Calculated properties

| Compound | Symmetry | System | Theory | Remark | Result |
|---|---|---|---|---|---|
| rhombohedral MoS₂ | - | +4.5% shear strain between [11-20] and [0001] | PET-OMat-S+D3(BJ) (machine-learned potential) | - | strain energy 1.467 meV per atom; shear stress component 0.594 GPa |
| VFe2Al | Fm-3m | +0.5% biaxial strain in the (001) plane | PBEsol | without LO-TO splitting | top zone-centre optical mode 389 cm⁻¹ |
| Se₅Sn₆Te | C2/m, #12 | at 2 GPa | PBEsol | - | atomic volume 26.1 Å³/atom |
| Zn2Hg2SeTe3 | P3m1 | - | r2SCAN | - | atomic volume 30.6 Å³/atom |
| RhNiAgIn3 | Amm2 | +2% biaxial strain in the (001) plane, other dimensions held | BEEF-vdW | doubtful | strain energy 8.568 meV per atom |
| C₂₀H₈S₂ | P2₁/c, #14 | at 4 GPa | SCC-DFTB+LJ (tight binding) | - | calculated VBM–CBM gap 2.09 eV |
| CdI₆Mg₂ | C2/m, #12 | at 4 GPa | DSH | - | calculated VBM–CBM gap 3.89 eV |
| MgGaBSe2STe | P1 | - | PET-MAD-S 1.6 (machine-learned potential) | - | lowest zone-center optical phonon frequency (negative if imaginary) 70.85 cm⁻¹ |
| V4HfSiN2 | P-6m2 | - | SevenNet-0 (machine-learned potential) | doubtful: the cell is unstable against strain in DFT | second-order elastic constant C44 40.68 GPa; isotropic Poisson ratio (VRH) 0.394; polycrystalline longitudinal sound velocity 5.653 km/s; transverse wave speed c_T in a polycrystalline solid 2.361 km/s; θ_D from elastic constants 343.0 K |
| CdHg₃S₂Te₂ | R3m, #160 | -1% uniaxial strain along [1-100] | r2SCAN | - | lattice constant a 4.396 Å; c 43.48 Å; ρ_calc 7.022 g/cc; mean nearest-neighbour (NN) spacing 2.657 Å; minimum first-shell coordination distance d_min of Hg 2.546 Å; longest Hg–X distance (X = first-shell neighbor) 2.843 Å |
| YIr2In | P63/mmc | on the lattice of YNi2In | PBEsol | - | calculated VBM–CBM gap 0.00 eV |
| AlB₃NP₃ | Pm, #6 | - | PBEsol | - | E_form -0.17 eV/atom |
| BaIrK₂O₅ | Immm, #71 | at 2 GPa | r2SCAN | - | D(E) averaged from about 0.2 eV below to about 0.2 eV above E_F 0.644 states/eV per atom |
| AuGa₂PdZr₂ | P3m1, #156 | P3m1 order with 50% unlike pairs | PET-OMAD-S (machine-learned potential) | - | atomic volume 17.3 Å³/atom |
| hexagonal Ni₃Sn | - | +1% uniaxial strain along [11-20] | PBEsol | - | D(E) averaged from about 0.2 eV below to about 0.2 eV above E_F 0.597 states/eV per atom; strain energy 0.794 meV per atom; uniaxial normal stress (compression negative) 2.088 GPa |
| Ni₅PtSi₃ | Amm2, #38 | - | r2SCAN+rVV10 | - | D(E) averaged from about 0.2 eV below to about 0.2 eV above E_F 0.236 states/eV per atom |